1. monoclinic chromium tantalum carbide (Cr2Ta2C3) (C2/m), (010) in-plane biaxial strain of +1%: r2SCAN lowest optical phonon at the zone centre (negative if imaginary) 123.5 cm⁻¹
2. hexagonal yttrium rhodium phosphide (YRhP) (P-62m): MS-PBEl (remark: doubtful: it includes the strain energy of another functional's geometry) formation energy -1.24 eV per atom